Simulation summary

Q: What does RPBE//rev-vdW-DF2 give for the reaction Ni(acac)2* → Ni(acac)* + acac* on Ni/Si-terminated NiSi(111) precovered with 5.2 Cl per nm² (1.54 nm² cell, acac: acetylacetonate) (remark: the layer rearranges into a higher form than its reference, and a lower one may exist; the search may have missed a lower arrangement of the layer; a lower path may have been missed; the saddle is mainly another motion than the bond's breaking; DFT didn't follow the whole path; the reactant is unbound in this method, so this means little)?
A: The activation energy (E_a) relative to the adsorbed reactant state is 0.34 eV.

Q: What does r²SCAN+rVV10//rev-vdW-DF2 give for the reaction Mo(C6H6)2* → Mo(cyclo[CCHCHCHCHCH])(C6H6)* + H* on Si-terminated tetragonal MoSi2(112) precovered with 3.6 N(CH3)2 per nm² (1.65 nm² cell) (remark: the same calculation in rev-vdW-DF2 missed its lab check on clean surfaces' barriers; the surface itself rearranges)?
A: The activation energy (E_a) relative to the adsorbed reactant state is 1.30 eV and the energy of the activated complex relative to the reactant in the gas phase is 0.45 eV.

Q: What does r²SCAN+rVV10//rev-vdW-DF2 give for the reaction Ni(acac)2* → Ni(acac)* + acac* on Al/Ni-terminated NiAl(110) precovered with 11.0 H per nm² (1.64 nm² cell, acac: acetylacetonate) (remark: the same calculation in rev-vdW-DF2 missed its lab check on clean surfaces' barriers; the saddle has no imaginary mode on a rigid slab; DFT didn't follow the whole path; the saddle is mainly another motion than the bond's breaking)?
A: The activation energy (E_a) relative to the adsorbed reactant state is 0.84 eV and the energy of the activated complex relative to the reactant in the gas phase is -1.30 eV.

Task: estimate the RPBE//rev-vdW-DF2 result for the dissociation of adsorbed CH₃CH₂OH into adsorbed CH₃CHOH and H on CH₂CHCHCH₂-precovered Ru(0001) (2.0 CH₂CHCHCH₂ per nm²) (slab area 1.02 × 10⁻¹⁴ cm² per cell) (remark: the reactant is unbound in this method, so this means little).
Answer: activation energy (E_a) relative to the adsorbed reactant state 0.96 eV

Q: What does RPBE//rev-vdW-DF2 give for CH₂CHCH(CH₂)O* → CH₂CHCHCH₂* + O* on Rh(100)?
A: The activation energy (E_a) relative to the adsorbed reactant state is 0.65 eV.

Q: What does rev-vdW-DF2 give for AlHI₂* → AlHI* + I* on Al/Cu-terminated η2-CuAl(001) (axes b < c < a) (remark: this method missed its lab check)?
A: The activation energy (E_a) relative to the adsorbed reactant state is 0.12 eV and the energy of the activated complex relative to the reactant in the gas phase is -2.18 eV.

Q: What does RPBE//rev-vdW-DF2 give for the dissociation of adsorbed MoO₂F₂ into adsorbed MoO₂F and F on NH-precovered Mo(110) (10.7 NH per nm²) (slab area 1.12 × 10⁻¹⁴ cm² per cell) (remark: the layer rearranges into a higher form than its reference, and a lower one may exist; the barrier may be too high, as the path starts above the reactants' lowest state)?
A: The activation energy (E_a) relative to the adsorbed reactant state is 0.86 eV.

Q: What does optB88-vdW//rev-vdW-DF2 give for the C₂H₅* → CH₃CH* + H* step on the (101) face of Al/Cu-terminated θ-CuAl₂ (remark: the same calculation in rev-vdW-DF2 missed its lab check)?
A: The activation energy (E_a) relative to the adsorbed reactant state is 1.33 eV.